According to r2SCAN, L12 Pd<sub>3</sub>Pt has a colour CIELAB (L*) of 88, a colour CIELAB (a*) of 1, a colour CIELAB (b*) of 3 and a colour CIELAB (C*) of 3.

According to r²SCAN+rVV10 shifted to the HSE06 gap, Rb<sub>2</sub>PbZn<sub>2</sub>Se<sub>4</sub> [C2/m] has a refractive index at 589 nm (nearly perpendicular to the ab plane) of 2.59, a refractive index at 589 nm (along b) of 2.68 and a refractive index at 589 nm (at 6° from a) of 2.72.